First-principles data

amorphous indium gallium zinc oxide with an atomic ratio of In:Ga:Zn = 1:3:6, O atom (bonded to 1 Ga and 3 Zn; 3.70 Å from the defect) at interstitial H (charge +1; as a hydroxyl; nearest metals Zn at 2.4 Å, Zn at 2.4 Å, Zn at 2.5 Å, Ga at 2.6 Å and Zn at 2.6 Å)
functional: DFT (r2SCAN)
remark: not checked against measurements; a learned potential made the glass; without the cell's charged background, about 0.2 eV higher per unit of positive charge; with the core hole its sign may differ
O 1s XPS binding energy shift (initial-state approximation) referenced to the mean of all O sites in the defect-free film: 0.43 eV
O 1s binding energy shift without final-state effects, relative to the same atom in the absence of the defect: -0.15 eV

amorphous In-Ga-Zn oxide (In:Ga:Zn = 3:1:1), O atom (bonded to 3 In and 1 Zn; to 3 In without the defect; 3.39 Å from the defect) at interstitial H (charge +1; as a hydroxyl; nearest metals In at 2.6 Å, Ga at 2.7 Å, In at 2.7 Å, In at 2.8 Å and In at 2.8 Å)
functional: DFT (r2SCAN)
remark: not checked against measurements; a learned potential made the glass; without the cell's charged background, about 0.2 eV higher per unit of positive charge; with the core hole its sign may differ
O 1s XPS binding energy shift (initial-state approximation) referenced to the mean of all O sites in the defect-free film: 0.06 eV
O 1s binding energy shift without final-state effects, relative to the same atom in the absence of the defect: 0.63 eV

amorphous indium gallium zinc oxide with an atomic ratio of In:Ga:Zn = 1:4:1, O atom (bonded to 2 In and 2 Zn; to 2 In and 1 Zn without the defect; 3.11 Å from the defect) at an O vacancy (charge +2; the missing O was bonded to 1 Ga and 2 Zn; nearest metals Ga at 2.2 Å, Zn at 2.4 Å, Zn at 2.6 Å, Ga at 3.2 Å and Ga at 3.5 Å)
functional: DFT (r2SCAN)
remark: not checked against measurements; a learned potential made the glass; includes a lasting rearrangement of the glass; without the cell's charged background, about 0.2 eV higher per unit of positive charge; with the core hole its sign may differ
O 1s XPS binding energy shift (initial-state approximation) referenced to the mean of all O sites in the defect-free film: 0.04 eV
O 1s binding energy shift without final-state effects, relative to the same atom in the absence of the defect: 0.41 eV

amorphous In-Ga-Zn oxide (In:Ga:Zn = 2:1:3), O atom (bonded to 4 In; 2.79 Å from the defect) at interstitial H (charge -1; as a hydroxyl; nearest metals Zn at 2.5 Å, In at 2.7 Å, Zn at 2.7 Å, Zn at 2.8 Å and In at 3.1 Å)
functional: DFT (r2SCAN)
remark: not checked against measurements; a learned potential made the glass; metals trap two of the electrons, and in HSE06 such forms are almost never as stable as charge +1; includes a lasting rearrangement of the glass; without the cell's charged background, about 0.2 eV higher per unit of positive charge; with the core hole its sign may differ
O 1s XPS binding energy shift (initial-state approximation) referenced to the mean of all O sites in the defect-free film: 0.55 eV
O 1s binding energy shift without final-state effects, relative to the same atom in the absence of the defect: 0.39 eV

amorphous indium gallium zinc oxide with an atomic ratio of In:Ga:Zn = 5:1:6, O atom (bonded to 2 In and 1 Zn; 2.61 Å from the defect) at an O vacancy with one H 2.7 Å away (charge -1; as H on metal; the missing O was bonded to 1 In, 1 Ga and 1 Zn; the metals nearest to the vacant site are Ga at 1.6 Å, Zn at 1.7 Å, In at 2.3 Å, Zn at 3.2 Å and Zn at 3.7 Å)
functional: DFT (r2SCAN)
remark: not checked against measurements; a learned potential made the glass; it may ionize in a larger cell; metals trap two of the electrons, and in HSE06 such forms are almost never as stable as charge +1; without the cell's charged background, about 0.2 eV higher per unit of positive charge; with the core hole its sign may differ
O 1s XPS binding energy shift (initial-state approximation) referenced to the mean of all O sites in the defect-free film: -0.60 eV
O 1s binding energy shift without final-state effects, relative to the same atom in the absence of the defect: -0.40 eV

indium gallium oxide (amorphous, 1 In per 2 Ga), O atom (bonded to 1 In and 2 Ga; to 2 In and 1 Ga without the defect; 1.58 Å from the defect) at an O vacancy (charge +2; the missing O was bonded to 1 In and 3 Ga; nearest metals Ga at 1.8 Å, Ga at 2.3 Å, In at 2.8 Å, Ga at 3.2 Å and Ga at 3.5 Å)
functional: DFT (r2SCAN)
remark: not checked against measurements; a learned potential made the glass; without the cell's charged background, about 0.2 eV higher per unit of positive charge; with the core hole its sign may differ
O 1s XPS binding energy shift (initial-state approximation) referenced to the mean of all O sites in the defect-free film: 0.26 eV
O 1s binding energy shift without final-state effects, relative to the same atom in the absence of the defect: 0.28 eV

amorphous Ga2O3, O atom (bonded to 3 Ga; 2.56 Å from the defect) at an O vacancy (charge 0; the missing O was bonded to 4 Ga; nearest metals Ga at 2.0 Å, Ga at 2.1 Å, Ga at 2.3 Å, Ga at 2.3 Å and Ga at 3.1 Å)
functional: DFT (r2SCAN)
remark: not checked against measurements; a learned potential made the glass; with the core hole its sign may differ
O 1s XPS binding energy shift (initial-state approximation) referenced to the mean of all O sites in the defect-free film: 0.28 eV
O 1s binding energy shift without final-state effects, relative to the same atom in the absence of the defect: 0.14 eV

indium zinc oxide (amorphous, 1 In per 5 Zn), O atom (bonded to 4 Zn; 3.29 Å from the defect) at an O vacancy with one H 3.5 Å away (charge -1; as H on metal; the missing O was bonded to 1 In and 3 Zn; the metals nearest to the vacant site are In at 1.6 Å, Zn at 1.9 Å, Zn at 2.6 Å, Zn at 2.6 Å and Zn at 3.0 Å)
functional: DFT (r2SCAN)
remark: not checked against measurements; a learned potential made the glass; metals trap two of the electrons, and in HSE06 such forms are almost never as stable as charge +1; includes a lasting rearrangement of the glass; without the cell's charged background, about 0.2 eV higher per unit of positive charge; with the core hole its sign may differ
O 1s XPS binding energy shift (initial-state approximation) referenced to the mean of all O sites in the defect-free film: 0.35 eV
O 1s binding energy shift without final-state effects, relative to the same atom in the absence of the defect: -0.01 eV

amorphous In-Ga-Zn oxide (In:Ga:Zn = 1:2:1), O atom (bonded to 1 In, 1 Ga and 1 Zn; 2.85 Å from the defect) at interstitial H (charge -1; as H on metal; nearest metals Ga at 1.6 Å, In at 2.1 Å, Zn at 2.9 Å, Zn at 3.4 Å and Zn at 3.4 Å)
functional: DFT (r2SCAN)
remark: not checked against measurements; a learned potential made the glass; usually not the lowest form at this charge; includes a lasting rearrangement of the glass; without the cell's charged background, about 0.2 eV higher per unit of positive charge; with the core hole its sign may differ
O 1s XPS binding energy shift (initial-state approximation) referenced to the mean of all O sites in the defect-free film: -0.26 eV
O 1s binding energy shift without final-state effects, relative to the same atom in the absence of the defect: -0.11 eV

indium zinc oxide (amorphous, 5 In per 1 Zn), O atom (bonded to 3 In and 1 Zn; 3.04 Å from the defect) at an O vacancy (charge 0; the missing O was bonded to 1 In and 2 Zn; nearest metals Zn at 1.6 Å, Zn at 1.6 Å, In at 1.8 Å, In at 3.1 Å and In at 3.6 Å)
functional: DFT (r2SCAN)
remark: not checked against measurements; a learned potential made the glass; with the core hole its sign may differ
O 1s XPS binding energy shift (initial-state approximation) referenced to the mean of all O sites in the defect-free film: 0.29 eV
O 1s binding energy shift without final-state effects, relative to the same atom in the absence of the defect: 0.00 eV

gallium zinc oxide (amorphous, 1 Ga per 2 Zn), O atom (bonded to 1 Ga and 2 Zn; 2.79 Å from the defect) at an O vacancy holding one H (charge -1; as H on metal; the missing O was bonded to 1 Ga and 2 Zn; nearest metals Zn at 1.3 Å, Zn at 2.0 Å, Ga at 2.7 Å, Ga at 3.2 Å and Ga at 3.4 Å)
functional: DFT (r2SCAN)
remark: not checked against measurements; a learned potential made the glass; metals trap two of the electrons, and in HSE06 such forms are almost never as stable as charge +1; without the cell's charged background, about 0.2 eV higher per unit of positive charge; with the core hole its sign may differ
O 1s XPS binding energy shift (initial-state approximation) referenced to the mean of all O sites in the defect-free film: -0.62 eV
O 1s binding energy shift without final-state effects, relative to the same atom in the absence of the defect: -0.06 eV

amorphous In-Ga-Zn oxide (In:Ga:Zn = 3:2:1), O atom (bonded to 1 In and 2 Ga; 3.22 Å from the defect) at an O vacancy holding one H (charge +1; as H on metal; the missing O was bonded to 4 In; nearest metals In at 2.0 Å, In at 2.2 Å, In at 2.2 Å, In at 2.3 Å and Ga at 3.3 Å)
functional: DFT (r2SCAN)
remark: not checked against measurements; a learned potential made the glass; without the cell's charged background, about 0.2 eV higher per unit of positive charge; with the core hole its sign may differ
O 1s XPS binding energy shift (initial-state approximation) referenced to the mean of all O sites in the defect-free film: 0.59 eV
O 1s binding energy shift without final-state effects, relative to the same atom in the absence of the defect: 0.09 eV

indium zinc oxide (amorphous, 2 In per 1 Zn), O atom (bonded to 3 In and 1 Zn; 3.15 Å from the defect) at an O vacancy holding one H (charge -1; as H on metal; the missing O was bonded to 2 In and 2 Zn; nearest metals Zn at 1.8 Å, In at 1.8 Å, Zn at 2.3 Å, In at 2.3 Å and Zn at 3.3 Å)
functional: DFT (r2SCAN)
remark: not checked against measurements; a learned potential made the glass; the structure isn't a minimum in HSE06; it may ionize in a larger cell; metals trap two of the electrons, and in HSE06 such forms are almost never as stable as charge +1; without the cell's charged background, about 0.2 eV higher per unit of positive charge; with the core hole its sign may differ
O 1s XPS binding energy shift (initial-state approximation) referenced to the mean of all O sites in the defect-free film: 0.04 eV
O 1s binding energy shift without final-state effects, relative to the same atom in the absence of the defect: 0.26 eV

indium gallium oxide (amorphous, 1 In per 1 Ga), O atom (bonded to 1 In and 2 Ga; 3.78 Å from the defect) at interstitial H (charge -1; as H on metal; nearest metals In at 1.8 Å, In at 2.1 Å, Ga at 2.7 Å, In at 3.2 Å and Ga at 3.4 Å)
functional: DFT (r2SCAN)
remark: not checked against measurements; a learned potential made the glass; usually not the lowest form at this charge; includes a lasting rearrangement of the glass; without the cell's charged background, about 0.2 eV higher per unit of positive charge; with the core hole its sign may differ
O 1s XPS binding energy shift (initial-state approximation) referenced to the mean of all O sites in the defect-free film: -0.21 eV
O 1s binding energy shift without final-state effects, relative to the same atom in the absence of the defect: 0.14 eV

gallium zinc oxide (amorphous, 1 Ga per 5 Zn), O atom (bonded to 2 Ga; to 2 Ga and 1 Zn without the defect; 3.12 Å from the defect) at interstitial H (charge -1; as a hydroxyl; nearest metals Ga at 2.4 Å, Zn at 2.6 Å, Zn at 2.7 Å, Zn at 2.8 Å and Zn at 2.8 Å)
functional: DFT (r2SCAN)
remark: not checked against measurements; a learned potential made the glass; metals trap two of the electrons, and in HSE06 such forms are almost never as stable as charge +1; includes a lasting rearrangement of the glass; without the cell's charged background, about 0.2 eV higher per unit of positive charge; with the core hole its sign may differ
O 1s XPS binding energy shift (initial-state approximation) referenced to the mean of all O sites in the defect-free film: -0.54 eV
O 1s binding energy shift without final-state effects, relative to the same atom in the absence of the defect: -0.85 eV

indium gallium oxide (amorphous, 2 In per 1 Ga), O atom (bonded to 2 In and 1 Ga; 2.65 Å from the defect) at an O vacancy holding one H (charge -1; as H on metal; the missing O was bonded to 2 In and 2 Ga; nearest metals In at 1.6 Å, In at 2.0 Å, Ga at 2.2 Å, Ga at 3.0 Å and Ga at 3.3 Å)
functional: DFT (r2SCAN)
remark: not checked against measurements; a learned potential made the glass; it may ionize in a larger cell; metals trap two of the electrons, and in HSE06 such forms are almost never as stable as charge +1; includes a lasting rearrangement of the glass; without the cell's charged background, about 0.2 eV higher per unit of positive charge; with the core hole its sign may differ
O 1s XPS binding energy shift (initial-state approximation) referenced to the mean of all O sites in the defect-free film: -0.34 eV
O 1s binding energy shift without final-state effects, relative to the same atom in the absence of the defect: -0.15 eV

amorphous indium gallium zinc oxide with an atomic ratio of In:Ga:Zn = 5:1:3, O atom (bonded to 3 In and 1 Zn; 3.10 Å from the defect) at an O vacancy holding one H (charge +1; as H on metal; the missing O was bonded to 3 In and 1 Zn; nearest metals Zn at 1.9 Å, In at 2.1 Å, In at 2.2 Å, In at 2.8 Å and Zn at 3.0 Å)
functional: DFT (r2SCAN)
remark: not checked against measurements; a learned potential made the glass; without the cell's charged background, about 0.2 eV higher per unit of positive charge; with the core hole its sign may differ
O 1s XPS binding energy shift (initial-state approximation) referenced to the mean of all O sites in the defect-free film: 0.07 eV
O 1s binding energy shift without final-state effects, relative to the same atom in the absence of the defect: 0.05 eV

indium zinc oxide (amorphous, 1 In per 1 Zn), O atom (bonded to 1 In and 3 Zn; 3.48 Å from the defect) at an O vacancy (charge +2; the missing O was bonded to 2 In and 2 Zn; nearest metals In at 2.4 Å, In at 2.7 Å, Zn at 2.7 Å, Zn at 2.7 Å and Zn at 2.7 Å)
functional: DFT (r2SCAN)
remark: not checked against measurements; a learned potential made the glass; without the cell's charged background, about 0.2 eV higher per unit of positive charge; with the core hole its sign may differ
O 1s XPS binding energy shift (initial-state approximation) referenced to the mean of all O sites in the defect-free film: 0.11 eV
O 1s binding energy shift without final-state effects, relative to the same atom in the absence of the defect: -0.17 eV

amorphous In-Ga oxide (In:Ga = 3:1), O atom (bonded to 2 In and 1 Ga; 3.67 Å from the defect) at an O vacancy holding one H (charge -1; as H on metal; the missing O was bonded to 3 In and 1 Ga; nearest metals In at 1.9 Å, In at 2.0 Å, Ga at 2.1 Å, In at 2.7 Å and Ga at 3.7 Å)
functional: DFT (r2SCAN)
remark: not checked against measurements; a learned potential made the glass; it may ionize in a larger cell; metals trap two of the electrons, and in HSE06 such forms are almost never as stable as charge +1; without the cell's charged background, about 0.2 eV higher per unit of positive charge; with the core hole its sign may differ
O 1s XPS binding energy shift (initial-state approximation) referenced to the mean of all O sites in the defect-free film: -0.51 eV
O 1s binding energy shift without final-state effects, relative to the same atom in the absence of the defect: -0.02 eV

amorphous indium gallium zinc oxide with an atomic ratio of In:Ga:Zn = 1:3:2, O atom (bonded to 2 Ga and 1 Zn; 3.93 Å from the defect) at an O vacancy holding one H (charge -1; as H on metal; the missing O was bonded to 2 Ga and 1 Zn; nearest metals Ga at 1.6 Å, Zn at 1.7 Å, Ga at 1.9 Å, Ga at 2.9 Å and Zn at 3.4 Å)
functional: DFT (r2SCAN)
remark: not checked against measurements; a learned potential made the glass; it may ionize in a larger cell; metals trap two of the electrons, and in HSE06 such forms are almost never as stable as charge +1; without the cell's charged background, about 0.2 eV higher per unit of positive charge; with the core hole its sign may differ
O 1s XPS binding energy shift (initial-state approximation) referenced to the mean of all O sites in the defect-free film: 0.49 eV
O 1s binding energy shift without final-state effects, relative to the same atom in the absence of the defect: 0.00 eV

indium gallium oxide (amorphous, 1 In per 5 Ga), O atom (bonded to 3 Ga; 3.14 Å from the defect) at interstitial H (charge +1; as a hydroxyl; nearest metals Ga at 2.3 Å, Ga at 2.5 Å, Ga at 2.6 Å, Ga at 2.7 Å and Ga at 2.9 Å)
functional: DFT (r2SCAN)
remark: not checked against measurements; a learned potential made the glass; without the cell's charged background, about 0.2 eV higher per unit of positive charge; with the core hole its sign may differ
O 1s XPS binding energy shift (initial-state approximation) referenced to the mean of all O sites in the defect-free film: 0.46 eV
O 1s binding energy shift without final-state effects, relative to the same atom in the absence of the defect: 0.16 eV

amorphous In-Ga-Zn oxide (In:Ga:Zn = 10:1:1), O atom (bonded to 4 In; 3.42 Å from the defect) at an O vacancy (charge +2; the missing O was bonded to 2 In and 1 Zn; nearest metals Zn at 2.2 Å, In at 2.3 Å, In at 2.9 Å, Ga at 3.0 Å and In at 3.6 Å)
functional: DFT (r2SCAN)
remark: not checked against measurements; a learned potential made the glass; without the cell's charged background, about 0.2 eV higher per unit of positive charge; with the core hole its sign may differ
O 1s XPS binding energy shift (initial-state approximation) referenced to the mean of all O sites in the defect-free film: 0.53 eV
O 1s binding energy shift without final-state effects, relative to the same atom in the absence of the defect: 0.18 eV

amorphous indium gallium zinc oxide with an atomic ratio of In:Ga:Zn = 2:3:1, O atom (bonded to 2 In, 1 Ga and 1 Zn; 3.56 Å from the defect) at interstitial H (charge +1; as a hydroxyl; nearest metals Ga at 2.4 Å, Ga at 2.5 Å, Ga at 2.6 Å, In at 2.8 Å and Zn at 2.8 Å)
functional: DFT (r2SCAN)
remark: not checked against measurements; a learned potential made the glass; without the cell's charged background, about 0.2 eV higher per unit of positive charge; with the core hole its sign may differ
O 1s XPS binding energy shift (initial-state approximation) referenced to the mean of all O sites in the defect-free film: -0.20 eV
O 1s binding energy shift without final-state effects, relative to the same atom in the absence of the defect: -0.03 eV

InGaZnO4 (amorphous, low density, 5.24 g/cm³), O atom (bonded to 3 In; to 4 In without the defect; 3.60 Å from the defect) at an O vacancy with one H 4.2 Å away (charge -1; as H on metal; the missing O was bonded to 2 In and 1 Zn; the metals nearest to the vacant site are In at 1.6 Å, In at 1.8 Å, Zn at 2.2 Å, Zn at 2.6 Å and In at 3.4 Å)
functional: DFT (r2SCAN)
remark: not checked against measurements; a learned potential made the glass; metals trap two of the electrons, and in HSE06 such forms are almost never as stable as charge +1; without the cell's charged background, about 0.2 eV higher per unit of positive charge; with the core hole its sign may differ
O 1s XPS binding energy shift (initial-state approximation) referenced to the mean of all O sites in the defect-free film: -0.61 eV
O 1s binding energy shift without final-state effects, relative to the same atom in the absence of the defect: -0.34 eV

gallium zinc oxide (amorphous, 1 Ga per 1 Zn), O atom (bonded to 2 Ga and 2 Zn; 2.74 Å from the defect) at an O vacancy holding two H (charge 0; as two H on metals; the missing O was bonded to 2 Ga and 1 Zn; nearest metals Ga at 1.8 Å, Ga at 2.1 Å, Zn at 2.1 Å, Ga at 3.5 Å and Zn at 3.7 Å)
functional: DFT (r2SCAN)
remark: not checked against measurements; a learned potential made the glass; with the core hole its sign may differ
O 1s XPS binding energy shift (initial-state approximation) referenced to the mean of all O sites in the defect-free film: 0.01 eV
O 1s binding energy shift without final-state effects, relative to the same atom in the absence of the defect: -0.03 eV

amorphous Ga-Zn oxide (Ga:Zn = 2:1), O atom (bonded to 1 Ga and 3 Zn; 3.86 Å from the defect) at an O vacancy (charge +2; the missing O was bonded to 3 Ga; nearest metals Ga at 2.5 Å, Ga at 3.3 Å, Zn at 3.3 Å, Zn at 3.4 Å and Ga at 3.5 Å)
functional: DFT (r2SCAN)
remark: not checked against measurements; a learned potential made the glass; includes a lasting rearrangement of the glass; without the cell's charged background, about 0.2 eV higher per unit of positive charge; with the core hole its sign may differ
O 1s XPS binding energy shift (initial-state approximation) referenced to the mean of all O sites in the defect-free film: 0.52 eV
O 1s binding energy shift without final-state effects, relative to the same atom in the absence of the defect: 0.18 eV

indium zinc oxide (amorphous, 1 In per 2 Zn), O atom (bonded to 2 In and 2 Zn; 2.96 Å from the defect) at an O vacancy holding one H (charge -1; as H on metal; the missing O was bonded to 4 Zn; nearest metals Zn at 1.7 Å, Zn at 1.7 Å, Zn at 1.9 Å, Zn at 2.3 Å and Zn at 3.2 Å)
functional: DFT (r2SCAN)
remark: not checked against measurements; a learned potential made the glass; it may ionize in a larger cell; metals trap two of the electrons, and in HSE06 such forms are almost never as stable as charge +1; without the cell's charged background, about 0.2 eV higher per unit of positive charge; with the core hole its sign may differ
O 1s XPS binding energy shift (initial-state approximation) referenced to the mean of all O sites in the defect-free film: 0.25 eV
O 1s binding energy shift without final-state effects, relative to the same atom in the absence of the defect: -0.05 eV

amorphous In-Ga-Zn oxide (In:Ga:Zn = 1:1:2), O atom (bonded to 2 In and 2 Zn; 3.35 Å from the defect) at interstitial H (charge +1; as a hydroxyl; nearest metals Zn at 2.4 Å, Zn at 2.6 Å, Ga at 2.6 Å, In at 2.8 Å and Ga at 2.8 Å)
functional: DFT (r2SCAN)
remark: not checked against measurements; a learned potential made the glass; without the cell's charged background, about 0.2 eV higher per unit of positive charge; with the core hole its sign may differ
O 1s XPS binding energy shift (initial-state approximation) referenced to the mean of all O sites in the defect-free film: -0.04 eV
O 1s binding energy shift without final-state effects, relative to the same atom in the absence of the defect: 0.26 eV

amorphous In-Ga-Zn oxide (In:Ga:Zn = 2:1:2), O atom (bonded to 2 In and 1 Zn; 2.96 Å from the defect) at an O vacancy (charge +2; the missing O was bonded to 3 In and 1 Zn; nearest metals Zn at 2.0 Å, In at 2.2 Å, In at 2.6 Å, Zn at 2.8 Å and In at 3.2 Å)
functional: DFT (r2SCAN)
remark: not checked against measurements; a learned potential made the glass; without the cell's charged background, about 0.2 eV higher per unit of positive charge; with the core hole its sign may differ
O 1s XPS binding energy shift (initial-state approximation) referenced to the mean of all O sites in the defect-free film: -0.02 eV
O 1s binding energy shift without final-state effects, relative to the same atom in the absence of the defect: 0.28 eV

amorphous Ga-Zn oxide (Ga:Zn = 5:1), O atom (bonded to 3 Ga; 3.18 Å from the defect) at interstitial H (charge -1; as a hydroxyl; nearest metals Ga at 2.3 Å, Ga at 2.4 Å, Ga at 2.6 Å, Zn at 2.7 Å and Ga at 3.1 Å)
functional: DFT (r2SCAN)
remark: not checked against measurements; a learned potential made the glass; metals trap two of the electrons; without the cell's charged background, about 0.2 eV higher per unit of positive charge; with the core hole its sign may differ
O 1s XPS binding energy shift (initial-state approximation) referenced to the mean of all O sites in the defect-free film: 0.09 eV
O 1s binding energy shift without final-state effects, relative to the same atom in the absence of the defect: -0.28 eV